half-Heusler HfPtPb was studied in OFR2, where its direction-averaged hole mass mh (harmonic mean) equals 0.257 m0. Within WC, Ca2AuP (space group Fm-3m) is found to have a direction-averaged hole mass mh (harmonic mean) of 0.090 m0. In3GaAlP5 (space group Cm) was studied in r²SCAN, where its direction-averaged hole mass mh (harmonic mean) equals 0.240 m0, its largest normal-mode wavenumber at the simulation cell's Brillouin-zone center equals 423.0 1/cm and its ΔH_mix relative to Ga4AlP5 (Imm2) and In4AlP5 (Imm2) equals 8.190 meV/atom. RbLiHgTe (space group F-43m) was studied in AM05, where its direction-averaged hole mass mh (harmonic mean) equals 0.523 m0.